Calculated properties

Within GGA-PBEsol, CoV (Pm-3m) is found to have a density of electronic states g(E) within roughly 0.2 eV on either side of the Fermi level of 1.076 states/eV per atom, a mean magnitude of the group velocity on the Fermi surface of 2.614 10⁵ m/s, a spin polarization ratio near the Fermi energy of 67.80 % and a maximum site-projected spin moment of 1.217 μ_B.

Within LDA, Cu1 Ni2 Ti1 (P4/mmm) is found to have a density of electronic states g(E) within roughly 0.2 eV on either side of the Fermi level of 0.414 states/eV per atom and a mean magnitude of the group velocity on the Fermi surface of 4.071 10⁵ m/s.

Within r²SCAN, Fe1 Ni5 (P4/mmm) is found to have a density of electronic states g(E) within roughly 0.2 eV on either side of the Fermi level of 0.948 states/eV per atom, a spin polarization ratio near the Fermi energy of -72.42 %, a G_H of 100.7 GPa, a VRH Young's modulus of 260.6 GPa, a C11 of 387.0 GPa and a C12 of 84.23 GPa.

Within GGA-PBEsol, Cs3 Se2 Te2 (P-1) is found to have a density of electronic states g(E) within roughly 0.2 eV on either side of the Fermi level of 0.223 states/eV per atom.